DFT results

Calculations on the (101) FePdOTe surface (P4/nmm) (7.0 Å film) with HISS yield a maximum spin magnetic moment on a single atom of 3.728 μ_B.

With HSE, we obtain for In6AgZnAu4Y4Ca2 (Imm2) a heat of formation of -0.71 eV atom⁻¹.

Calculations on CoSeBr (C2/m) with r²SCANh yield a computed energy gap of 1.73 eV.

Calculations on P substituting for Ge (site 1 of 3) in Ti5Pt3Ni2Ge5 (C2) (1 in 10) with HSE yield a substitution energy of 0.15 eV.